{"formula": "ordered W0.6Mo0.4Si2", "sg": "C2/m, no. 12", "case": "-1% uniaxial strain parallel to [001]", "xc": "GGA-PBEsol", "calculated band gap [eV]": 0.00}
{"formula": "ScGaO3", "sg": "C2/m", "case": "-3% uniaxial strain along [100]", "xc": "GLLB-SC", "calculated smallest direct gap [eV]": 6.430}
{"formula": "B2 RhMn", "xc": "GGA-PBEsol", "remark": "doubtful", "density of states within about 0.2 eV of the Fermi level [states/eV per atom]": 0.753, "mean Fermi velocity [10⁵ m/s]": 4.186}
{"formula": "TiSi2", "sg": "Fm-3m", "xc": "LDA", "net magnetic moment [μB per atom]": 0.00}
{"formula": "Hf2ScKO6", "sg": "Amm2, no. 38", "xc": "PW91", "remark": "doubtful: it includes the strain energy of another functional's geometry", "formation energy [eV per atom]": -3.20}
{"formula": "Mn3CoSi4", "sg": "R3", "case": "-3% uniaxial strain along [0001]", "xc": "GGA-PBE", "remark": "doubtful", "energy relative to the unstrained cell [meV/atom]": 11.27}
{"formula": "ordered W0.5Mo0.5", "sg": "Cmme, no. 67", "case": "(010) in-plane biaxial strain of +2%", "xc": "LDA", "density of states within about 0.2 eV of the Fermi level [states/eV per atom]": 0.559, "mean Fermi velocity [10⁵ m/s]": 7.111}
{"formula": "rock-salt SnSe", "sg": "Fm-3m", "case": "-2% biaxial strain in the (001) plane", "xc": "GGA-PBEsol", "density [g/cm³]": 6.497, "mean distance to the nearest neighbour [Å]": 2.912, "shortest distance from Sn to its first shell of neighbours [Å]": 2.912, "longest distance from Sn to its first shell of neighbours [Å]": 2.980, "strain normal to the (001) plane [%]": 0.306, "measured": "unstrained SnSe (orthorhombic, Pnma): density 6.179 g/cm³ (300 K)"}
{"formula": "Pb2SnTiO6", "sg": "P4/mmm", "xc": "GGA-PBEsol", "calculated band gap [eV]": 1.82}
{"formula": "InGaCu2O4", "sg": "P-3m1, no. 164", "xc": "SevenNet-0 (machine-learned potential)", "shear modulus (Hill average) [GPa]": 31.35, "Young's modulus (Hill average) [GPa]": 87.43, "elastic constant C11 [GPa]": 165.8, "elastic constant C12 [GPa]": 93.89, "elastic constant C13 [GPa]": 107.7, "elastic constant C33 [GPa]": 380.6}
{"formula": "SnSSe", "case": "ultrathin sheet, ε = +2.4% along the shortest lattice translation, zero transverse strain", "xc": "GGA-PBEsol", "hole mass (harmonic mean over directions) [m_e]": 0.357, "energy relative to the unstrained cell [meV/atom]": 4.545, "uniaxial stress, positive in tension [N/m]": 1.498}
{"formula": "SnTiS4", "sg": "Cmmm, no. 65", "case": "lattice parameters set to HfSnS4 values", "xc": "GGA-PBEsol", "calculated band gap [eV]": 0.00}
{"formula": "LiBiHf2O6", "sg": "C2/m", "case": "+1.6% biaxial strain in the (001) plane", "xc": "GGA-PBE", "lattice constant a [Å]": 10.83, "lattice constant b [Å]": 5.801, "lattice constant c [Å]": 5.350, "density [g/cm³]": 7.084, "mean distance to the nearest neighbour [Å]": 2.039, "shortest distance from Hf to its first shell of neighbours [Å]": 1.889}
{"formula": "GaCuAsBr", "sg": "I2_12_12_1, no. 24", "case": "-0.75% uniaxial strain parallel to [100]", "xc": "PW91", "remark": "doubtful: the gap is so narrow that the bands may be crossed or inverted", "calculated smallest direct gap [eV]": 0.270}
{"formula": "Ag4SrAs2", "sg": "R-3m, no. 166", "xc": "GGA-PBE", "calculated band gap [eV]": 0.00}
{"formula": "PbBi2Nb2O9", "sg": "I4/mmm", "xc": "r2SCAN+rVV10", "calculated smallest direct gap [eV]": 2.521}
{"formula": "Pb6C5", "sg": "C2/m, no. 12", "xc": "GGA-PBEsol", "formation energy [eV per atom]": 1.56}
{"formula": "ordered W0.5Mo0.5Te2", "sg": "P2_1/m, no. 11", "case": "-1.2% uniaxial strain parallel to [010]", "xc": "PBE+D3(BJ)", "volume [Å³ per atom]": 24.4}
{"formula": "B4N3P", "sg": "Cm, no. 8", "case": "(001) in-plane biaxial strain of -1.5%", "xc": "r²SCAN", "calculated band gap [eV]": 1.33}
{"formula": "quartz-type BeF2", "sg": "P3_121, no. 152", "xc": "GGA-PBE", "lowest optical phonon at the zone centre (negative if imaginary) [cm⁻¹]": 85.32}
{"formula": "GaScCu2O4", "sg": "P-3m1, no. 164", "xc": "GGA-PBE", "mean electron effective mass [electron masses]": 0.46}
{"formula": "In7PAs6", "sg": "R3, no. 146", "xc": "PBE0", "calculated band gap [eV]": 1.19}
{"formula": "PbCdSe2", "sg": "P4mm, no. 99", "xc": "r2SCAN+rVV10", "volume [Å³ per atom]": 27.6}
{"formula": "L12-ordered PdFe3", "case": "alternating spin-up and spin-down (111) planes", "xc": "GGA-PBEsol", "density [g/cm³]": 9.616, "mean distance to the nearest neighbour [Å]": 2.550}
{"formula": "NbW2ReS8", "sg": "Pmm2", "case": "-0.8% uniaxial strain along [001]", "xc": "HSE06@PBE", "calculated band gap [eV]": 1.12}
{"formula": "PtTiS4", "sg": "P2/m, no. 10", "xc": "PBE+D3(BJ)", "volume [Å³ per atom]": 18.2}
{"formula": "B2 MgCe", "sg": "Pm-3m, no. 221", "xc": "LDA", "net magnetic moment [μB per atom]": 0.38}
{"formula": "ordered InP0.375As0.625", "sg": "P2, no. 3", "xc": "GFN1-xTB (tight binding)", "elastic Debye temperature [K]": 204.3}
{"formula": "Y2GeSiO7", "sg": "Cm, no. 8", "xc": "SevenNet-0+D3(BJ) (machine-learned potential)", "bulk modulus [GPa]": 129}
{"formula": "Ga3ScC", "sg": "Pm-3m, no. 221", "xc": "LDA", "remark": "doubtful", "density of states within about 0.2 eV of the Fermi level [states/eV per atom]": 0.610}
{"formula": "Cu2Co", "sg": "P-3m1, no. 164", "case": "lattice parameters set to PtCu2 values", "xc": "r²SCAN", "density of states within about 0.2 eV of the Fermi level [states/eV per atom]": 0.716, "mean Fermi velocity [10⁵ m/s]": 4.011, "spin polarisation near the Fermi level [%]": -57.18, "largest spin moment on one atom [μB]": 2.062}
{"formula": "AlInSe3", "sg": "Cm, no. 8", "xc": "GGA-PBEsol", "calculated band gap [eV]": 0.71}